Computed values

At the r²SCAN+U level, Ni2AuTeO6 (P1) shows a formation energy per atom of -0.90 eV atom⁻¹.
According to HSE, BaAlBO4 (Cm) has a static k value of 9.6.
According to r²SCAN, the (021) surface of Rb2BaO2 (Pbcn) has a specific surface energy of 0.33 J/m^2.
At the r²SCAN+rVV10 level, InAsTe3 (R3m) shows a mass per unit volume of 5.84 g/cm3, a signed distance to the hull of all other phases (positive above) of 62 meV atom⁻¹ and a cohesive energy (E_coh) of 2.80 eV atom⁻¹.
At the r²SCAN level, DyCu3S3 (R-3) shows a formation energy per atom of -1.02 eV atom⁻¹.
At the r²SCAN level, La2Te (I4/mmm) shows an avg. imaginary dielectric constant from band-to-band transitions (800–2500 nm) of 34.3, a spectrally averaged (700–1350 nm) volume-normalised absorption of a small nanosphere in water of 5.5 μm² per μm³ and a spectrally averaged (400–700 nm) volume-normalised absorption of a small nanosphere in water of 32.4 μm² per μm³.
At the r²SCAN, harmonic level, NiGe2 (Cmce) shows an RMS displacement of Ge along one axis at 298 K (r2SCAN) of 0.0829 Å.
According to r²SCAN+rVV10, AgInSeS (I212121) has a formation energy per atom of -0.53 eV atom⁻¹.
At the Boltzmann equation in r²SCAN+rVV10 level, Mg2TeSe (R3m) shows a κL anisotropy (max/min) at 300 K from the r²SCAN phonon BTE of 1.25, a lowest directional κL at 300 K (r2SCAN, phonon BTE) of 10.34 W/m·K, a r2SCAN+vdW average phonon linewidth-to-frequency ratio at 300 K of 0.8 % and an orientation-averaged phonon thermal conductivity at 300 K from r²SCAN Boltzmann transport calculations of 12.09 W/m·K.
At the r²SCAN level, Hf4GaC2 (Cmcm) shows a room-temperature resistivity of 33.4 uOhm cm.
At the r²SCAN level, PtSeO4 (C2/c) shows a bulk modulus B0 of 29 GPa.
According to r²SCAN+rVV10, LaNiI (P-3m1) has a mean atomic volume of 29.4 Å3/atom.
According to r²SCAN+rVV10, Ta6Nb5 (C2/m) has a bandwidth of hyperbolic dispersion of 0.00 eV, a CIE 1976 a,b chroma of 6, a CIE L* of 73, an a* value of 5, a CIELAB yellow-blue coordinate b* of -3 and a minimum plasma energy over polarizations of 6.91 eV.
According to r²SCAN+DMFT at 600 K with a fixed double counting, MnPd4 (I4/m) (remark: with mostly assumed scattering) has a DMFT-calculated S²/ρ in the PM phase at 600 K of 59.5 μW/(cm K²) and a κe(600 K) from paramagnetic DMFT of 36.3 W/m·K.
At the phonons alone in r²SCAN, at 300 K level, Ca2ScNi7P3 (I-4m2) shows an electron mean free path λ at 300 K (r2SCAN, with any SOC correction) of 5.5 nm and a phonon-limited electrical resistivity at 300 K of 41.67 uOhm cm.
At the r²SCAN level, TiV6Mo5 (P3m1) (remark: the magnetic order is undecided) shows a maximum local magnetic moment of 1.26 Bohr magnetons, a Js of 0.13 T, an absolute DOS spin polarization at EF of 18 % and an E(lowest non-FM order) − E(FM) of -1 meV per magnetic atom.
At the r²SCAN level, CdSnSbP (Cc) shows a bulk modulus B0 of 52 GPa.
According to phonons alone in PBEsol, at 300 K, CuAsSe (Pmn21) has an electron MFP at 300 K of 6.5 nm.
According to r²SCAN, the (011) face of β-TiCu3 has a work function φ of 4.74 eV.
At the HSE level, TlPm3Te2 (C2/c) (remark: 4f levels left out) shows a calculated band gap of 0.00 eV.
According to HSE06+D3, SiAs2Te4 (R-3m) has a calculated band gap of 0.00 eV.
According to r²SCAN+U with independent particles and r²SCAN+U's gap, at 589 nm, stranskiite (CuZn2(AsO4)2) has a double refraction at 589 nm (if that is longer than the direct-gap wavelength) of 0.191 and a n at 589 nm (for ħω < direct Eg) of 2.02.
According to r²SCAN, TiV2C3 (P-3m1) (spin-orbit: if heavy) has an electrical resistivity due to phonon scattering at 300 K in the direction of highest conductivity (r²SCAN plus any spin-orbit coupling correction) of 47.52 uOhm cm, a resistivity anisotropy ρ_max/ρ_min (r2SCAN, with any spin-orbit correction) of 1.10, a ρph(77 K) from Ziman's formula (r2SCAN, with any SOC correction) of 4.21 uOhm cm, a r2SCAN phonon-limited temperature coefficient of resistivity α at 300 K with any correction for spin-orbit coupling of 0.431 % per K, a τ_Drude (300 K, r2SCAN, SOC-corrected where applicable) of 5.5 fs and an ωp (r2SCAN + SOC correction, if any) of 4.25 eV.
At the HSE level, Na2Sn4O9 (P-3c1) shows a calculated minimum direct band gap of 3.53 eV.